Formula & Space group & Case & Functional & Remark & Result \\
\hline
In2SiO5 & #2 & gallium replacing indium (Ga_In) (site 4 of 4), substituted fraction x = 1/8 & DD-PBE0 & - & calculated largest gap near EF 5.351 eV; calculated energy gap between occupied and unoccupied states 5.351 eV \\
RuNbO4 & P-421m & (001) surface, 11.5 Å film & HISS & doubtful & calculated bandgap energy 0.77 eV \\
Hf6NO & #163 & zirconium replacing hafnium (Zr_Hf), x_Zr = 8.33% & HSE & - & D(E) averaged from about 0.4 eV below to about 0.4 eV above EF 0.368 states/eV per atom \\
Ru2NiAg & #65 & copper replacing silver (Cu_Ag), substituted fraction x = 1/9 & HSEsol & - & D(E) averaged from about 0.4 eV below to about 0.4 eV above EF 0.778 states/eV per atom \\
HfTiN2 & #141 & (001) surface plane, 8.7 Å slab & GGA-PBEsol & - & calculated bandgap energy 0.00 eV \\
TaNbC2 & #160 & (11-20) surface plane, 4.6 Å slab & HSE & doubtful: it includes the strain energy of another functional's geometry & specific surface energy 3.66 J/m^2 \\
Bi2Sb2Se3Te3 & #10 & - & PET-MAD-S 1.6 (machine-learned potential) & doubtful: it includes the strain energy of another functional's geometry & formation energy from the elements -0.26 eV per atom \\
Sr2Pt2Sn & C2/c & - & SevenNet-l3i5 (machine-learned potential) & - & lowest q = 0 optical phonon frequency ν_opt (minus sign if imaginary) 50.15 cm-1 \\
TiMoSiGe & #25 & bismuth replacing germanium (Bi_Ge), substituted fraction x = 1/8 & GGA-PBEsol & - & D(E) averaged from about 0.4 eV below to about 0.4 eV above EF 0.627 states/eV per atom \\
La2Pd4Al3Si & #115 & neutral aluminum on the lanthanum site (Al_La), vs. pure elements, 30 atoms/cell & GGA-PBEsol & - & energy of formation 2.89 eV \\
Ba2AuSn3 & #69 & antimony replacing tin (Sb_Sn) (site 1 of 2), substituted fraction x = 1/12 & PET-OMat-S (machine-learned potential) & - & energy of substitution -0.19 eV \\
Ti4Pd & #139 & niobium replacing titanium (Nb_Ti) (next to 1 Pd and 13 Ti), substituted fraction x = 1/20 & r²SCAN & - & energy of substitution -0.19 eV \\
Sc8Ge3BiTe4 & #166 & aluminum replacing germanium (Al_Ge), substituted fraction x = 1/6 & LDA & doubtful: it includes the strain energy of another functional's geometry & energy of substitution 1.98 eV \\
LiMnF4 & #14 & (010) surface plane, 9.3 Å slab & r2SCAN+rVV10 & - & magnetic moment per atom 0.67 μB/atom \\
ScPtZn & P31m & - & rMS-RPBEl & - & D(E) averaged from about 0.4 eV below to about 0.4 eV above EF 0.645 states/eV per atom \\
Pd7Cu4Ga & P-3m1 & (10-10) surface, 3.7 Å film & GGA-PBEsol & - & specific surface energy 1.85 J/m^2 \\
TaPt2 & #139 & (110) surface plane, 4.8 Å slab & HSE & - & calculated bandgap energy 0.00 eV \\
Ga2Al2AsSb3 & #8 & (010) surface plane, 8.5 Å slab & rMS-RPBEl & - & ionization energy 4.80 eV \\
VRuCoSi3 & #160 & copper replacing ruthenium (Cu_Ru), substituted fraction x = 1/4 & r²SCAN & - & D(E) averaged from about 0.4 eV below to about 0.4 eV above EF 0.545 states/eV per atom \\
La3YPtCu3 & Pmm2 & - & r²SCAN & - & formation energy from the elements -0.46 eV per atom \\
Mn2Al3Ga3 & C222 & - & optB86b-vdW & doubtful: it includes the strain energy of another functional's geometry & enthalpy of mixing ΔH_mix from the I4/mmm end members MnAl3 and MnGa3 -11.56 meV per atom \\
Ti3AgCu4 & #25 & neutral copper on the silver site (Cu_Ag), vs. pure elements, 32 atoms/cell & N12 & doubtful: it includes the strain energy of another functional's geometry & energy of formation -0.26 eV \\
InSbSe3 & #156 & sheet, 2 monolayers & rVV10 & doubtful & ionization energy 5.24 eV \\
Ta6Mo5Co & #71 & neutral carbon interstitial (C_i), 24-atom supercell & LDA & - & D(E) averaged from about 0.4 eV below to about 0.4 eV above EF 0.633 states/eV per atom \\